Formula	Space group	System	Functional	Volume [Å³ per atom]
CrPt₄NiP	P4/mmm, no. 123	-	DFT (PBEsol)	14.1
Ti₃TaTl₂C₂	P3m1, no. 156	under 3 GPa	MACE-MPA-0 (machine-learned potential)	15.5